DFT results

When Al₂GaLaPt [I4mm, No. 107] is calculated with r²SCAN, the 4s orbital population per Ga atom (occupied states) is 1.1, the centroid of the occupied Ga 4s PDOS (EF = 0) is -6.39 eV, the 4p orbital population per Ga atom (occupied states) is 2.3, the centroid of the occupied Ga 4p PDOS (EF = 0) is -2.59 eV, the 3p orbital population per Al atom (occupied states) is 2.0 and the centroid of the occupied Al 3p PDOS (EF = 0) is -3.38 eV.